La2Ba3Ge2Se4 (space group R3m, no. 160) | r²SCAN+rVV10, from the optical spectrum | plasma frequency of the conduction electrons: 2.56 eV
Y5As3 (space group P63/mcm) | r²SCAN, from the optical spectrum | plasma frequency of the conduction electrons: 2.58 eV
Ti7Mg14O12N9 (space group P-3m1, no. 164) | r²SCAN, from the optical spectrum | plasma frequency of the conduction electrons: 2.53 eV
Cu3Se4 (space group P-3m1, no. 164) | r²SCAN+rVV10, from the optical spectrum | plasma frequency of the conduction electrons: 3.53 eV